Calculations on Y<sub>2</sub>TlTe (yttrium thallium telluride) (space group Cmcm, orthorhombic) (elements: metals) with r2SCANh yield an E<sub>form</sub> of the lowest-energy stoichiometric antisite pair of 0.63 eV.
Calculations on CdGa<sub>4</sub>Sb<sub>4</sub>Se (space group R3m, rhombohedral) with r2SCAN yield a r2SCAN electronic dielectric constant of 13.18.
Calculations on WC-type NbN (space group P-6m2) with PBEsol yield a density of 8.33 g/cm³, an energy above the lowest-energy combination of other phases of -90 meV per atom and a Fermi-level density of states of 0.11 per eV per atom. As measured, NbN (δ, cubic, B1 (rock-salt), Fm-3m) has a density of 8.47 g/cm³ (calculated from X-ray lattice constants).
Calculations on Ca<sub>3</sub>Fe<sub>12</sub>Ti<sub>16</sub>VO<sub>48</sub> (space group R3, rhombohedral) with r2SCAN+U yield a modulus of rigidity of 102 GPa and a Young's modulus E of 263 GPa.
With r2SCAN, we obtain for ZrMoSi (zirconium molybdenum silicide) (space group Pnma, orthorhombic) a heat of formation of -0.8 eV/atom.
With r2SCAN+rVV10, we obtain for U2Tc (space group Cmmm) (no spin) a V/N of 18 A^3/atom.
Calculations on a substitutional tungsten impurity at the copper site (WCu) in Cu<sub>2</sub>Ga<sub>2</sub>Te<sub>3</sub>S (space group C2, monoclinic) with r2SCAN+rVV10, against HSE06's band edges yield an E<sub>C</sub> − E<sub>D</sub> of 0.71 eV, an acceptor level position above E<sub>v</sub> of 0.76 eV and a depth of the deepest CTL from the closest band edge of 0.71 eV.
With HSEsol, we obtain for CaZn<sub>15</sub>Be<sub>16</sub>Te<sub>32</sub> (calcium zinc beryllium telluride) (space group I-4m2, tetragonal) a magnetization M of 0.0 μ_B/atom.
Calculations on RhCuAl2 (space group Cmme) with r2SCAN yield a density of 6.95 g/cm³, an energy above the lowest-energy combination of other phases of -39 meV per atom, a cohesive energy E<sub>c</sub> of 4.88 eV/atom and a Fermi-level density of states of 0.08 per eV per atom.
Calculations on UNiSb<sub>2</sub> (uranium nickel antimonide) (space group P4/nmm, tetragonal) with r2SCAN yield a heat of formation of -0.5 eV/atom.
With r2SCAN, we obtain for the (20-21) face of intermetallic ThMn<sub>2</sub>Co<sub>3</sub> (space group P6/mmm, hexagonal) a surface energy per unit area of 1.8 J m⁻².
With r2SCAN, we obtain for Mo3MnB4 (space group Pm) a largest local moment of 2.91 μB, a net magnetization of 0.00 T, an unsigned degree of spin polarisation at E<sub>F</sub> of 0.00 % and a lowest energy among non-FM spin configurations, referenced to FM of -80 meV per magnetic atom.
Calculations on Sc3Bi2Te (space group C2/m) with r2SCAN+rVV10 yield a V/N of 26 A^3/atom.
Calculations on chalcopyrite silver gallium telluride (temperature: 300, doping: 20) with r2SCAN yield an n-type power factor anisotropy at room temperature (best-axis peak over worst-axis value at the same doping) of 1.1, a complexity factor N<sub>v</sub>*K* at a hole doping level of 10²⁰ cm⁻³ and T = 300 K of 1.7 and a ratio of the maximum p-type power factor along the best axis to the worst-axis power factor at the same carrier concentration and 300 K of 1.3.
With G0W0@r2SCAN (with r2SCAN's spin-orbit coupling added), we obtain for BaSnF4 (space group P4/nmm) a calculated lowest direct G₀W₀ quasiparticle gap including SOC of 6.02 eV and a calculated G₀W₀+SOC gap difference E<sub>g</sub>(direct) − E<sub>g</sub>(fundamental) of 0.00 eV.
With optB86b-vdW, we obtain for LaBiOS<sub>2</sub> (space group P4/nmm, tetragonal) a V/N of 23 A^3/atom.
With r2SCAN, we obtain for the (103) face of intermetallic Li<sub>2</sub>AgSn<sub>2</sub> (space group I4<sub>1</sub>/amd, tetragonal) a surface energy per unit area of 0.7 J m⁻².
Calculations on the (11-24) face of ZrTiB<sub>4</sub> (zirconium titanium boride) (space group P6/mmm, hexagonal) with r2SCAN+rVV10 yield a work function of 4.1 eV.
Calculations on Ca<sub>2</sub>InCl<sub>5</sub> (calcium indium chloride) (space group P2<sub>1</sub>/c, monoclinic) with HSE06 yield a calculated direct band gap of 4.17 eV.
Calculations on Be2Sn2AsP3 (space group C2) with HSE06 yield a calculated direct band gap of 1.60 eV, a density of 4.34 g/cm³ and an energy above the lowest-energy combination of other phases of 13 meV per atom.
With r2SCAN, we obtain for the (10-17) face of Ba<sub>3</sub>Sc<sub>4</sub>O<sub>9</sub> (barium scandium oxide) (space group R-3m, rhombohedral) a surface energy per unit area of 1.1 J m⁻².
Calculations on intermetallic Li<sub>6</sub>Sr<sub>2</sub>Al (space group C2/m, monoclinic) with r2SCAN+rVV10 yield a calculated band gap of 0.0 eV.
With r2SCAN+rVV10, we obtain for Hf<sub>5</sub>Co<sub>2</sub>Te<sub>2</sub> (hafnium cobalt telluride) (space group Cmcm, orthorhombic) a magnetization M of 0.0 μ_B/atom.
With r2SCAN, we obtain for the (10-10) face of intermetallic HfMo<sub>2</sub> (space group P6<sub>3</sub>/mmc, hexagonal) (remark: on the Hf2Mo3 side of (10−10), next to Hf and Mo) an energy of dissociatively adsorbed H<sub>2</sub>O with adjacent fragments, using the r²SCAN functional of -3.50 eV.
Calculations on Li<sub>2</sub>CaGeSe<sub>4</sub> (space group I-42m, tetragonal) with HSE06+D3 yield a magnetization M of 0.0 μ_B/atom.
With r2SCAN, we obtain for the (211) face of intermetallic CoCu<sub>3</sub>Al<sub>4</sub> (space group Im-3m, cubic) (NM calculation) a work function of 4.6 eV.
With r2SCAN, we obtain for intermetallic TaIr<sub>2</sub>Zn (space group I4/mmm, tetragonal) a magnetization M of 0.0 μ_B/atom.
With r2SCAN, we obtain for the (11-20) face of V<sub>5</sub>Ge<sub>3</sub>B (space group P6<sub>3</sub>/mcm, hexagonal) a surface energy per unit area of 2.1 J m⁻².
With r2SCAN+D4, we obtain for Li<sub>4</sub>F<sub>3</sub> (lithium fluoride) (space group R-3m, rhombohedral) a V/N of 10 A^3/atom.
Calculations on Ca<sub>2</sub>ZrO<sub>4</sub> (calcium zirconium oxide) (space group Pbam, orthorhombic) with HSE06 yield a calculated band gap of 5.5 eV.
With HSE06, we obtain for LiBaN (lithium barium nitride) (space group Pnma, orthorhombic) a calculated direct band gap of 1.31 eV and a calculated band gap in the presence of spin-orbit coupling of 1.31 eV.
Calculations on MoGeAs (space group C2/m) with r2SCAN yield a magnetization M of 0.0 μ_B/atom.